Computed values

* a-Si3N4 with 4.3 NH2/nm² and 4.3 NH/nm², O atom (bonded to Ru) of intact adsorbed RuO4, coverage 0.86 per nm²: r2SCAN on r2SCAN+rVV10 geometries (remark: one small patch, and a learned potential made the glass; the surface is metastable, as it has a lower form; a bond of the surface opens) Bader charge of O (ground state) -0.57 e, local spin moment of O (ground state) -0.37 μB
* a-InGaZnO4 (low density, 5.53 g/cc), O atom (bonded to 1 In and 2 Ga; 2.63 Å from the defect) at interstitial H (charge -1; as a hydroxyl; nearest metals Ga at 2.4 Å, In at 2.8 Å, In at 2.8 Å, Ga at 2.9 Å and Zn at 2.9 Å): DFT (r2SCAN) (remark: such values missed their lab check; a learned potential made the glass; it may ionize in a larger cell; metals trap two of the electrons, and in HSE06 such forms are almost never as stable as charge +1; includes a lasting rearrangement of the glass) quadrupole coupling C_Q of ¹⁷O 4.45 MHz, field-gradient asymmetry η 0.72
* CH3CH2CH3/Cu(111): r2SCAN+rVV10//rev-vdW-DF2 (remark: the same calculation in rev-vdW-DF2 missed its lab check) adsorption energy (negative if bound) -0.40 eV, formation energy (against CH4(g) and H2(g)) 1.10 eV
* cleavage of the Si–O bond by H3PO4 in water for the Si(OSiH3)(OH)2-OSiH3 cluster model of SiO2, 3 further explicit waters, etchant at 1 mol/L, associative path: PBE0-D3(BJ)/SMD//B3LYP-D4 (remark: this method missed its lab check; the change with temperature is unreliable) log10 of the Eyring rate per bond in s⁻¹ (80 °C, 1 mol/L of etchant) 1.6, log10 of the Eyring rate per bond in s⁻¹ (160 °C, 1 mol/L of etchant) 1.4
* Pca2₁ ZrO2 with 3.12% Ca on cation sites, compensated by vacancies on 1.56% of O sites, (001) film at +3% biaxial strain, one quasi-random Zr31CaO63 cell: DFT-LDA (remark: not checked against measurements) lattice constant a 5.370 Å, lattice constant b 5.171 Å, lattice constant c 4.954 Å
* the gas-phase oxidative addition RuH2(PF3)3 + H2 → RuH4(PF3)3: transition-state theory with Eckart tunneling on ωB97M-V//ωB97X-D3(BJ) (remark: this method missed its lab check on rates; in ωB97M-V at 300 °C it's limited by collisions, so only an upper bound; overstated, as the saddle lies below the reactants; may be far slower at low pressure) log10 of the reaction probability per collision (100 °C, high-pressure limit) 0.0, log10 of the reaction probability per collision (200 °C, high-pressure limit) 0.0, log10 of the reaction probability per collision (300 °C, high-pressure limit) 0.0, log10 of the reaction probability per collision (400 °C, high-pressure limit) -0.1
* Ni, Mo on a lattice site (MoNi): DFT (PBEsol) local moment on the solute -0.2 μB, change in the total moment from the defect -5.4 μB
* Pt [Fm-3m], substitutional Au on the Pt site at the maximum of the generalized stacking fault energy (GSFE) curve for 1/6[11-2] slip on the (111) plane: DFT (r2SCAN) (remark: not checked against measurements) segregation energy (on the site nearest the fault plane, negative if bound) -0.073 eV, change in the fault energy per 1% of sites (estimated for a dilute random solution) -2.8 mJ/m²
* single gas-phase pair of neutral Cl and Mn atoms, lowest electronic state found, head-on collision, by centre-of-mass energy: scalar-relativistic LDA (remark: not checked against measurements) distance of closest approach (at 1 eV) 1.546 Å, distance of closest approach (at 3 eV) 1.486 Å, distance of closest approach (at 10 eV) 1.349 Å, distance of closest approach (at 30 eV) 1.154 Å, distance of closest approach (at 100 eV) 0.893 Å, distance of closest approach (at 300 eV) 0.692 Å
* reaction Me-amd* + O* → CH3NC(CH3)NCH2* + OH* on Ru(0001), Me-amd: N,N'-dimethylacetamidinate: harmonic transition-state theory on RPBE//rev-vdW-DF2 log10 of the forward rate constant in s⁻¹ (200 °C, per site at unit coverages) -0.5, log10 of the forward rate constant in s⁻¹ (300 °C, per site at unit coverages) 1.9, log10 of the forward rate constant in s⁻¹ (400 °C, per site at unit coverages) 3.6, log10 of the backward rate constant in s⁻¹ (300 °C, per site at unit coverages) 4.2
* (5 1 2)//(1 -1 -10) asymmetric boundary (80°) in Os2Al3-structured Ru2Al3: DFT (r2SCAN) (remark: not checked against measurements) grain boundary energy 1.77 J/m²
* GaN (wurtzite), Gd content 16.7% of cation sites, (0001) film at +1% biaxial strain, one quasi-random Ga40Gd8N48 cell: DFT (r2SCAN) (remark: not checked against measurements) longitudinal sound speed along c at open circuit 6.67 km/s